DFT results

compound & space group & method & real part of the dielectric function at 633 nm & optical dielectric constant (imaginary part, 633 nm) \\
\hline
Y3Pd2Ag3 & P-62m, hexagonal & r²SCAN & -5.4 & 11 \\
Sc3Au5 & P4/mmm & r²SCAN & 7.4 & 15 \\
Ba3Ga3Ge2 & Cmcm, orthorhombic & r²SCAN & 5.6 & 15 \\
Ti2Ta2Pt & I4/mmm, tetragonal & r²SCAN & -11 & 24 \\
Mg3Ni2Ge3 & Cmcm & r²SCAN & -3.1 & 18 \\
La2RhAuC & P4/mmm & r²SCAN & 0.65 & 17 \\
Y2HfSi2 & P4/mbm, tetragonal & r²SCAN & 5.9 & 14 \\
fluorite-type PtAl2 & Fm-3m, cubic & r²SCAN & -16 & 4.7 \\
Zr2TaZn6 & P6/mmm, hexagonal & r²SCAN & 0.78 & 19 \\
antiperovskite Mn3ZnN & Pm-3m & r²SCAN & 3.3 & 20 \\
Y3Mg3PdCu2 & P-62m, hexagonal & r²SCAN & -10 & 18 \\
famatinite Cu3SbS4 & - & r²SCAN & 6.9 & 5.7 \\